{"formula": "V4C7S8", "sg": "P-3, trigonal", "case": "wavelength: 555, thickness: 200", "xc": "r2SCAN", "spectral reflectance at 555 nm [%]": 38, "localised surface plasmon Q factor (−ε1/ε2) for 555 nm light": 0.00, "L*": 68, "a*": -1, "b* (yellowness/blueness)": 13, "CIELAB chroma": 13}